Calculated properties

hexagonal W3AlC2 [P63/mmc]; DFT (PBE); density of states within about 0.4 eV of the Fermi energy 0.626 states/eV per atom
beta-silicon nitride [P63/m], (0001)-oriented surface, 5.8 Å thick; PW91; electron affinity (EA) 3.92 eV; vs experimental value: Si3N4 (amorphous): electron affinity = 2.1 eV
orthorhombic VW [Cmmm]; DFT (PBE); V/N 14.8 Å^3/atom
orthorhombic titanium orthosilicate [Imm2], (110)-oriented surface, 9.7 Å thick; LAK; electron affinity (EA) 5.42 eV